[SevenNet-l3i5 (machine-learned potential)] fluorite-type CoSi2 (space group Fm-3m), 4 GPa: enthalpy with the P-3m1 phase taken as zero = -300.8 meV/atom